When monoclinic NH4CrCl3 (Cc) is calculated with r²SCAN+rVV10, the D_calc is 2.37 g/cm^3 and the atomization energy per atom is 3.38 eV/atom. When SrTi2H6 (P21/c) is calculated with r²SCAN+rVV10, the D_calc is 3.49 g/cm^3, the decomposition energy (negative if stable) is 57 meV atom⁻¹, the atomization energy per atom is 3.42 eV/atom and the DOS(E_F) is 0.26 per eV per atom. We ran r2SCAN on tetragonal strontium thioaluminate (SrAl2S4) (I-4) and found that its D_calc is 2.63 g/cm^3 and its atomization energy per atom is 4.61 eV/atom. When trigonal RhOSe (P-3m1) is calculated with r²SCAN+rVV10, the D_calc is 6.69 g/cm^3, the decomposition energy (negative if stable) is 313 meV atom⁻¹, the atomization energy per atom is 4.24 eV/atom and the DOS(E_F) is 0.05 per eV per atom. When triclinic La2CuMnO6 (P-1) is calculated with r²SCAN+rVV10, the D_calc is 7.04 g/cm^3, the decomposition energy (negative if stable) is -30 meV atom⁻¹ and the atomization energy per atom is 6.09 eV/atom. When Y2HfSi (I4/mcm) is calculated with r2SCAN, the D_calc is 6.02 g/cm^3, the decomposition energy (negative if stable) is 166 meV atom⁻¹, the atomization energy per atom is 5.21 eV/atom and the DOS(E_F) is 0.40 per eV per atom. When NaCaVO4 (Cmcm) is calculated with r2SCAN, the D_calc is 3.05 g/cm^3, the decomposition energy (negative if stable) is 13 meV atom⁻¹ and the atomization energy per atom is 5.59 eV/atom. When orthorhombic Sc6MnNi (Amm2) (ISPIN = 1) is calculated with r2SCAN, the D_calc is 3.92 g/cm^3, the atomization energy per atom is 4.02 eV/atom and the DOS(E_F) is 1.05 per eV per atom. We ran r²SCAN+rVV10 on monoclinic Sc2Sn2O5 (C2/c) and found that its D_calc is 4.89 g/cm^3, its decomposition energy (negative if stable) is 69 meV atom⁻¹ and its atomization energy per atom is 6.05 eV/atom. When trigonal BaGaGe (P3m1) is calculated with r2SCAN, the D_calc is 5.56 g/cm^3, the atomization energy per atom is 3.56 eV/atom and the DOS(E_F) is 0.431 per eV per atom. When monoclinic Nb8C (P21/m) is calculated with r2SCAN, the D_calc is 8.33 g/cm^3, the decomposition energy (negative if stable) is 26 meV atom⁻¹, the atomization energy per atom is 6.73 eV/atom and the DOS(E_F) is 1.02 per eV per atom. When tetragonal Mn2Ti5N8 (I4/mmm) is calculated with r2SCAN, the D_calc is 5.21 g/cm^3, the decomposition energy (negative if stable) is 55 meV atom⁻¹, the atomization energy per atom is 5.97 eV/atom and the DOS(E_F) is 0.24 per eV per atom.